First-principles data

Crystal; Space group; Method; Result
orthorhombic MgHF; Pmn21; DFT-r2SCAN; volume 10.5 Å³/atom
cordylite (NaBaCe2(CO3)4F); -; r²SCAN+U; "electron density of states mass 15 m_e; effective density of conduction states at 300 K 1.4e+21 per cm³; distance to the next conduction band of its spin 0.00 eV; distance to the conduction bottom of the other spin 0.89 eV; hole density of states mass 25 m_e; effective density of valence states at 300 K 3.2e+21 per cm³"
rhombohedral Nb2CrFe3; R-3m; DFT-r2SCAN; magnetic moment 0.00 μB/atom
Sm9Ga4; I4/m; DFT-r2SCAN; "elastic constant (C11) 75.9 GPa; elastic constant (C12) 48.6 GPa; elastic constant (C13) 31.8 GPa; elastic constant (C33) 82.6 GPa; elastic constant (C44) 30.8 GPa; elastic constant (C66) 34.6 GPa"
RbCdSbBr6; P312; DFT-r2SCAN; r2SCAN gap without the coupling 3.22 eV
Hf2ZrTaN; P4/mmm; DFT-r2SCAN; "states at Fermi level with spin-orbit coupling 0.54 per eV per atom; cohesive energy with spin-orbit coupling 6.74 eV/atom"
orthorhombic Ti8CrGa2; Immm; DFT-r2SCAN; "elastic constant (C44) 49.9 GPa; elastic constant (C55) 63.6 GPa; elastic constant (C66) 64.8 GPa"
orthorhombic Sr2Rh4PtB4; Fmmm; DFT-r2SCAN; "mean Bader charge (Sr) 1.39 e; mean Bader charge (Rh) -0.41 e; mean Bader charge (Pt) -0.83 e; mean Bader charge (B) -0.08 e"
rhombohedral CaPuBr6; R-3; r²SCAN+U; "site moments (Pu) 4.06 μB; site moments (Br) -0.04 μB"
NiAg2Au8; C2/m; DFT-r2SCAN; formation energy 0.00 eV/atom
trigonal BaMn(PO4)2; P-3; r²SCAN+U; "electron density of states mass 23 m_e; effective density of conduction states at 300 K 2.8e+21 per cm³; distance to the next conduction band of its spin 0.00 eV; distance to the conduction bottom of the other spin 0.72 eV; hole mass 3.9 m_e; hole density of states mass 5.1 m_e"
La2MgIr4Ge3; P-4m2; DFT-r2SCAN; "plasma frequency 3.65 eV; rms Fermi velocity 3.77 ×10⁵ m/s; resistivity times mean free path 15.7 ×10⁻¹⁶ Ω m²; lowest plasma frequency 3.21 eV; highest plasma frequency 3.85 eV; resistivity times mean free path along best axis 14.8 ×10⁻¹⁶ Ω m²"